[DFT (PBEsol)] Zr2GeSiO8 [P-4m2], +1.5% biaxial strain in the (100) plane: ΔE vs. the undeformed cell = 3.376 meV per atom, mean in-plane stress σ∥ (positive = tensile) = 1.592 GPa
[rev-vdW-DF2] Ge2BiSbTe5 [R3m], -0.5% biaxial strain in the (0001) plane: ΔE vs. the undeformed cell = 0.477 meV per atom, mean in-plane stress σ∥ (positive = tensile) = -0.400 GPa
[PET-OMAD-S (machine-learned potential)] Pd3Pt3La2 [P-4m2], -1% biaxial strain in the (100) plane: ΔE vs. the undeformed cell = 3.644 meV per atom, mean in-plane stress σ∥ (positive = tensile) = -2.254 GPa
[MACE-MPA-0 (machine-learned potential)] ordered Sc0.5In0.5N [C2/m], +0.75% biaxial strain in the (001) plane: ΔE vs. the undeformed cell = 1.594 meV per atom, mean in-plane stress σ∥ (positive = tensile) = 2.745 GPa